* GaCuNiMg (space group F-43m, No. 216): r2SCAN mean Bader charge (Mg) 1.59 e, mean Bader charge (Ni) -0.83 e, mean Bader charge (Cu) -0.60 e, mean Bader charge (Ga) -0.17 e
* IrRh3La2Ge4 (space group P-4m2, No. 115): r2SCAN mean Bader charge (La) 1.61 e, mean Bader charge (Rh) -0.84 e, mean Bader charge (Ir) -0.96 e, mean Bader charge (Ge) 0.06 e
* C16H12N2O6Zn (space group P-1, No. 2): r2SCAN+rVV10 mean Bader charge (N) -1.34 e, mean Bader charge (H) 0.28 e, mean Bader charge (Zn) 1.36 e, mean Bader charge (C) 0.34 e, mean Bader charge (O) -1.25 e
* MgNi2P2 (space group I4/mmm): r2SCAN mean Bader charge (Mg) 1.68 e, mean Bader charge (Ni) -0.08 e, mean Bader charge (P) -0.76 e
* Ni2SrAs2 (space group P4/nmm, No. 129): r2SCAN mean Bader charge (Sr) 1.38 e, mean Bader charge (Ni) -0.07 e, mean Bader charge (As) -0.62 e
* BiSn2Ag (space group P4/mmm, No. 123): r2SCAN+rVV10 mean Bader charge (Ag) -0.26 e, mean Bader charge (Sn) 0.11 e, mean Bader charge (Bi) 0.03 e
* CoMnY2Si2 (space group P-4m2, No. 115): r2SCAN mean Bader charge (Y) 1.53 e, mean Bader charge (Mn) 0.28 e, mean Bader charge (Co) -0.45 e, mean Bader charge (Si) -1.45 e
* IrK4H6 (space group Im-3m, No. 229): r2SCAN mean Bader charge (K) 0.71 e, mean Bader charge (Ir) 0.04 e, mean Bader charge (H) -0.48 e
* Au3Pd4Cr2 (space group C2/m, No. 12): r2SCAN mean Bader charge (Cr) 1.04 e, mean Bader charge (Pd) -0.23 e, mean Bader charge (Au) -0.39 e
* Al3Ga2Sr2Ba (space group P63/mmc, No. 194): r2SCAN mean Bader charge (Ba) 1.16 e, mean Bader charge (Sr) 1.26 e, mean Bader charge (Ga) -1.72 e, mean Bader charge (Al) -0.07 e
* TlCsF3 (space group Fm-3m, No. 225): r2SCAN mean Bader charge (Cs) 0.92 e, mean Bader charge (Tl) 1.39 e, mean Bader charge (F) -0.77 e
* CdHgNaF6 (space group Pc, No. 7): r2SCAN mean Bader charge (Na) 0.91 e, mean Bader charge (Hg) 1.61 e, mean Bader charge (Cd) 1.53 e, mean Bader charge (F) -0.68 e